Computed values

We ran r2SCAN on ordered Ta₀.₅Nb₀.₅Co₂B₂ (space group Cmmm) and found that its mean interatomic distance between tantalum and its 16 nearest neighbouring atoms is 2.621 Å.